{"compound": "Ba2B5O9(OH)", "space_group": "No. 14", "method": "r²SCAN + spin-orbit coupling", "Eg (r2SCAN+SOC) [eV]": 5.43}
{"compound": "CaCu2Al2", "space_group": "No. 129", "method": "DFT-r2SCAN", "avg. Bader charge (Ca) [e]": 1.39, "avg. Bader charge (Cu) [e]": -1.74, "avg. Bader charge (Al) [e]": 1.04}
{"compound": "HoB12", "space_group": "Fm-3m", "method": "DFT-r2SCAN", "real part of the dielectric constant at a wavelength of 633 nm": 8.1, "Im(ε) at 633 nm": 5.2}
{"compound": "Na2OsO5", "space_group": "No. 9", "method": "DFT-r2SCAN", "C44 [GPa]": 12.1, "C55 [GPa]": 13.0, "C66 [GPa]": 17.1, "C15 [GPa]": 13.1, "C25 [GPa]": 3.9, "C35 [GPa]": -0.8}
{"compound": "Pb2GdAl3O8", "space_group": "Pn-3m", "method": "DFT-r2SCAN", "net magnetic moment μ [μB per atom]": 0.5}
{"compound": "Ba2Ni2Sb2N", "space_group": "No. 12", "method": "DFT-r2SCAN", "site-projected magnetic moment of Ni [μ_B]": 0.13, "site-projected magnetic moment of N [μ_B]": 0.09}
{"compound": "Na2RuTeO6", "space_group": "No. 146", "method": "DFT-r2SCAN", "ruthenium 4d occupation number per atom": 5.8, "centroid of the occupied Ru 4d PDOS (E_VBM = 0) [eV]": -3.73, "tellurium 5s occupation number per atom": 0.8, "centroid of the occupied Te 5s PDOS (E_VBM = 0) [eV]": -10.74, "tellurium 5p occupation number per atom": 1.3, "centroid of the occupied Te 5p PDOS (E_VBM = 0) [eV]": -6.94}
{"compound": "C6H15NO4", "space_group": "C2", "method": "r²SCAN+rVV10", "remark": "elastically unstable", "crystallographic density Dx [g/cm^3]": 1.35}
{"compound": "CaLa3Ru", "space_group": "No. 1", "method": "DFT-r2SCAN", "distance between the nearest lanthanum and ruthenium atoms [angstrom]": 2.67, "distance between the nearest calcium and ruthenium atoms [angstrom]": 2.98, "distance between the nearest calcium and lanthanum atoms [angstrom]": 3.87}
{"compound": "Ga2SeS2", "space_group": "No. 9", "method": "r²SCAN shifted to the HSE06 gap", "real part of the refractive index at 589 nm with the electric field 9° off the a axis": 2.57, "index of refraction for b-polarized light (589 nm)": 2.62, "refractive index at 589 nm for light polarized nearly perpendicular to the ab plane": 2.65}
{"compound": "Ba2Mg6PdGa", "space_group": "R-3m", "method": "DFT-r2SCAN", "spectral reflectance R(λ) at 450 nm [%]": 60, "spectral reflectance R(λ) at 550 nm [%]": 65, "spectral reflectance R(λ) at 633 nm [%]": 62, "spectral reflectance R(λ) at 650 nm [%]": 61}
{"compound": "Na3Y3TeS8", "space_group": "No. 166", "method": "DFT-r2SCAN", "avg. Bader charge (Na) [e]": 0.87, "avg. Bader charge (Y) [e]": 2.03, "avg. Bader charge (Te) [e]": 1.29, "avg. Bader charge (S) [e]": -1.25}